compound & space group & case & experimental value & functional & remark & calculated smallest direct gap [eV] \\
\hline
tetragonal SnCdNaKS4 & No. 82 & - & - & PBEsol+D3 & - & 1.938 \\
monoclinic ordered Mg0.25Cd0.75Te & No. 8 & (010) surface plane, 11.5 Å film & - & SOGGA & - & 1.658 \\
tetragonal ordered In0.4Ga0.6P & No. 119 & (100) surface plane, 5.9 Å film & In0.4Ga0.6P (alloy, F-43m): band gap 1.85 eV (approximate, 30-35 nm film made by In ion implantation into GaP(111) and annealing) & HSE06 & - & 1.454 \\
orthorhombic LaMgNO & No. 29 & (100) surface plane, 5.7 Å film & - & HISS & - & 2.768 \\
rhombohedral HfTeH2 & No. 160 & (11-20) surface plane, 7.1 Å film & - & LAK & - & 1.330 \\
orthorhombic PbInClI2 & No. 63 & atomically thin sheet, 1 layer & - & N12-SX & - & 3.257 \\
monoclinic NbO2 & No. 14 & (001) surface plane, 10.1 Å film & - & HSE06 & - & 1.513 \\
Cs2SnCl2I2 & I4/mmm & (100) surface, 13.8 Å film & bulk Cs2SnCl2I2 (I4/mmm): optical gap 2.62 eV (powder, diffuse reflectance) & HSE06 & - & 2.526 \\
monoclinic Al2Ga3NP4 & No. 8 & (010) surface plane, 5.6 Å film & - & LDA & - & 0.793 \\
monoclinic FeSbSe & No. 14 & (100) surface plane, 11.3 Å film & - & HISS & - & 1.489 \\
SnPb3Se4 & - & (110)-oriented film, about 12 Å thick ({100} on the underlying cubic axes), with Cd for the outermost Sn & - & HISS & - & 1.224 \\
rhombohedral ordered Sn0.25Ge0.75Se0.75Te0.25 & No. 160 & - & - & PBEsol & - & 0.272 \\
orthorhombic ZnHg2S3 & No. 36 & (100) surface plane, 12.1 Å film & - & rMS-RPBEl & - & 1.286 \\
K2SnBr4 & C2/m & - & - & HSEsol & - & 3.201 \\
Pb3S2Se & Immm & - & - & HSEsol+SOC & - & 0.230 \\
monoclinic InIrO4 & No. 13 & (001) surface plane, 7.9 Å film & - & HISS+SOC & doubtful & 1.649 \\
tetragonal ordered Sr0.8Ca0.2Te & No. 139 & (110) surface plane, 9.8 Å film & - & HSE06 & - & 2.659 \\
tetragonal Ge3Si2C & No. 119 & (100) surface plane, 5.5 Å film, hydrogen-capped & - & PBEsol & - & 0.387 \\
tetragonal SrRbSb & No. 129 & (100) surface plane, 8.4 Å film & - & LDA & - & 0.529 \\
CsBi2F7 & Cmmm & (100) surface, 7.3 Å film & - & HISS & - & 5.628 \\
rhombohedral ordered Mg0.25Cd0.5Hg0.25Te & No. 160 & (11-20) surface plane, 11.5 Å film & - & WC & - & 1.327 \\
cubic ordered RbMg0.5Cd0.5F3 & No. 225 & (110) surface plane, 6.0 Å film & - & BLYP+D3(BJ) & - & 3.307 \\
orthorhombic TlK2PO4 & No. 44 & (100) surface plane, 5.7 Å film & - & HISS & - & 4.573 \\
BeZn2Te3 & - & (100) film, about 8 Å thick ({110} on the underlying cubic axes), with Se for the outermost Te & - & HISS & - & 3.034 \\
rhombohedral NiPtSr2O6 & No. 148 & (11-20) surface plane, 11.1 Å film & - & HSEsol & - & 0.771 \\
monoclinic Rb5H3Cl2 & No. 12 & (100) surface plane, 12.5 Å film & - & r2SCAN & - & 2.946 \\
orthorhombic ordered Cd0.5Zn0.5S & No. 31 & (110) surface plane, 6.8 Å film & - & HSE06 & - & 2.964 \\
tetragonal B3N2P & No. 119 & - & - & HSE06 & - & 2.594 \\
SrIn2SnO6 & R-3 & - & - & HSE06 & - & 3.980 \\
trigonal SnCa2Te3 & No. 164 & (10-10) surface plane, 11.6 Å film & - & r2SCAN & - & 1.155 \\
monoclinic AuScBaS3 & No. 11 & (010) surface plane, 5.9 Å film & - & HSE06 & - & 2.226 \\
GaBNP & C2/m & - & - & HSE06+D3 & - & 2.817 \\